First-principles data

Calculations on the (001) face of NaRhSn [P4/nmm] with RPBE yield a CO adsorption energy using the revised PBE functional of Hammer, Hansen and Nørskov of -0.15 eV. With RPBE, we obtain for the (0001) face of copper monotelluride [R3m] a CO adsorption energy using the revised PBE functional of Hammer, Hansen and Nørskov of -0.01 eV, a COOH adsorption energy using the revised PBE functional of Hammer, Hansen and Nørskov of 0.18 eV and a ΔE_CO* − ΔE_COOH* calculated with RPBE of -0.19 eV. Calculations on the (0001) face of In3Te2 [P-3m1] with RPBE yield a CO adsorption energy using the revised PBE functional of Hammer, Hansen and Nørskov of -0.01 eV, a COOH adsorption energy using the revised PBE functional of Hammer, Hansen and Nørskov of 0.51 eV and a ΔE_CO* − ΔE_COOH* calculated with RPBE of -0.53 eV. Calculations on the (0001) surface of BiSnTe3 [R3m] with RPBE yield a CO adsorption energy using the revised PBE functional of Hammer, Hansen and Nørskov of -0.01 eV, a COOH adsorption energy using the revised PBE functional of Hammer, Hansen and Nørskov of 0.52 eV and a ΔE_CO* − ΔE_COOH* calculated with RPBE of -0.53 eV. Calculations on the (102) face of LaPdAsO [P4/nmm] (slab: large) with RPBE yield a CO adsorption energy using the revised PBE functional of Hammer, Hansen and Nørskov of -0.36 eV. Calculations on the (0001) face of LiSc2Te4 [R-3m] with RPBE yield a CO adsorption energy using the revised PBE functional of Hammer, Hansen and Nørskov of -0.01 eV, a COOH adsorption energy using the revised PBE functional of Hammer, Hansen and Nørskov of 0.13 eV and a ΔE_CO* − ΔE_COOH* calculated with RPBE of -0.15 eV. Calculations on the (10-11) face of InRh12Sb10Se13 [P3] with RPBE yield a CO adsorption energy using the revised PBE functional of Hammer, Hansen and Nørskov of -1.49 eV. With RPBE, we obtain for the (0001) face of TaNb2Ge2C2 [P63/mmc] (slab: large) a CO adsorption energy using the revised PBE functional of Hammer, Hansen and Nørskov of -0.07 eV. With RPBE, we obtain for the (110) face of TiRh2Zn [Fm-3m] a CO adsorption energy using the revised PBE functional of Hammer, Hansen and Nørskov of -1.61 eV. With RPBE, we obtain for the (01-12) face of Sc4Hf3WN8 [R-3m] a CO adsorption energy using the revised PBE functional of Hammer, Hansen and Nørskov of -1.76 eV. Calculations on the (10-1) face of vanadium(III) sulfide [P21/m] with RPBE yield a CO adsorption energy using the revised PBE functional of Hammer, Hansen and Nørskov of -0.48 eV. With RPBE, we obtain for the (110) face of TaNb4S4 [I4/m] a CO adsorption energy using the revised PBE functional of Hammer, Hansen and Nørskov of -1.18 eV. Calculations on the (001) face of Mg2ZrRh2 [I4/mmm] with RPBE yield a CO adsorption energy using the revised PBE functional of Hammer, Hansen and Nørskov of -0.47 eV. With RPBE, we obtain for the (110) face of Ti2TaO6 [P42/mnm] (slab: large) a CO adsorption energy using the revised PBE functional of Hammer, Hansen and Nørskov of -0.19 eV. Calculations on the (001) surface of Nb4N5 [I-4m2] (slab: large) with RPBE yield a CO adsorption energy using the revised PBE functional of Hammer, Hansen and Nørskov of -0.09 eV. With RPBE, we obtain for CoCu2Ga7 [P4/mnc] (slab: large) (remark: −0.90 eV on another face) a CO adsorption energy using the revised PBE functional of Hammer, Hansen and Nørskov of -1.93 eV. Calculations on the (112) face of Ba2LaReO6 [C2/m] with RPBE (remark: relaxed again into space group P-1) yield a CO adsorption energy using the revised PBE functional of Hammer, Hansen and Nørskov of -0.46 eV, a H2O adsorption energy using the revised PBE functional of Hammer, Hansen and Nørskov of -0.60 eV and a ΔE_CO* − ΔE_H2O* calculated with RPBE of 0.13 eV. Calculations on the (001) face of Ta9Au2 [I4/mmm] with RPBE yield a CO adsorption energy using the revised PBE functional of Hammer, Hansen and Nørskov of -2.89 eV. Calculations on the (10-12) face of Nb5N6 [P63/mcm] with RPBE yield a CO adsorption energy using the revised PBE functional of Hammer, Hansen and Nørskov of -0.94 eV. With RPBE, we obtain for the (311) face of Ni2InO4 [Fd-3m] a CO adsorption energy using the revised PBE functional of Hammer, Hansen and Nørskov of -0.81 eV. Calculations on the (111) face of Pd5PtSnSi2 [Pm] with RPBE yield a CO adsorption energy using the revised PBE functional of Hammer, Hansen and Nørskov of -1.14 eV. With RPBE, we obtain for the (0001) face of Ta3Au2N2 [P63/mmc] (slab: large) a CO adsorption energy using the revised PBE functional of Hammer, Hansen and Nørskov of -0.26 eV. Calculations on the (0001) face of AgBi2Te4 [R-3m] with RPBE yield a CO adsorption energy using the revised PBE functional of Hammer, Hansen and Nørskov of -0.01 eV, a COOH adsorption energy using the revised PBE functional of Hammer, Hansen and Nørskov of 0.41 eV and a ΔE_CO* − ΔE_COOH* calculated with RPBE of -0.42 eV. With RPBE, we obtain for Ca2Pd3Ag14 [R-3m] (remark: −0.87 eV on another face) a CO adsorption energy using the revised PBE functional of Hammer, Hansen and Nørskov of -1.17 eV. With RPBE, we obtain for the (001) face of Cr3Ir2Au2 [P4/mmm] a CO adsorption energy using the revised PBE functional of Hammer, Hansen and Nørskov of -0.16 eV. Calculations on the (01-12) face of Sc3Ti4MoN8 [R-3m] with RPBE yield a CO adsorption energy using the revised PBE functional of Hammer, Hansen and Nørskov of -1.36 eV.